Calculated properties

According to r2SCAN meta-GGA, a (1 1 0)-oriented surface of TaP₂ [#12] has a surface energy of 1.70 J/m².